DFT results

formula; space group; case; functional; remark; lattice thermal conductivity at 300 K with defect scattering from force-constant changes only [W/m-K]
4H-SiC; P6₃mc, No. 186; Rh_C, 4H polytype, quasi-cubic (k) C site, charge +1, no free-carrier scattering, 1e20 defects/cm³, averaged over directions; HSE06 (partly with r2SCAN force constants) + T-matrix and Boltzmann transport; "the same calculation in r2SCAN missed its lab check on dopants that give free carriers; the defect's scattering is probably a little low; from a small supercell, whose images affect the defect strongly"; 233